First-principles data

## La₆MoO₁₂ (R-3)
r2SCAN results
band gap's slope at 300 K (by vibrations at a fixed lattice): -0.94 meV/K
band gap's zero point shift (by vibrations at a fixed lattice): -888 meV
band gap's shift at 300 K (by vibrations at a fixed lattice): -1073 meV